Calculated properties

Q: What does SevenNet-l3i5 (machine-learned potential) give for Mg$_4$Ge$_3$Se$_5$Te$_2$ (R3m)?
A: The formation energy from the elements is -0.7 eV per atom.

Q: What does r2SCAN+SOC give for LaCuSb (P63/mmc) (remark: doubtful: it includes the strain energy of another functional's geometry)?
A: The formation energy from the elements is -0.9 eV per atom.

Q: What does r2SCAN+rVV10 give for Fe$_3$PbTe$_2$ (P6$_3$/mmc)?
A: The formation energy from the elements is 0.2 eV per atom.

Q: What does SevenNet-0 (machine-learned potential) give for Hf$_4$Pt$_3$Co (Pm)?
A: The formation energy from the elements is -0.9 eV per atom.